Compound & Space group & System & experiment & Theory & Remark & Result \\
\hline
HfSiO & P4/nmm & - & - & PBEsol & without LO-TO splitting & ω$_{max}$(Γ) 526 cm^-1 \\
PdAuGaSb & P3m1 & - & - & PBEsol & - & theoretical density 10.56 g/cm³; ⟨d$_{NN}$⟩ 2.660 Å; lattice constant a 4.001 Å; lattice constant c 5.613 Å; Ga-site bond length averaged over the 6 nearest neighbours 2.674 Å \\
Cu$_3$Rh & Pm$\bar{3}$m & - & - & PBEsol & - & incompressibility 192 GPa \\
zinc-blende GaP & - & under biaxial strain of +1% in the (001) plane, other dimensions fixed & GaP (F-43m): electron mass = 0.25 m_e (n-type, cyclotron mass, B along [100], pulsed-field cyclotron resonance) & PBEsol & - & CBM effective mass 0.34 m_0 \\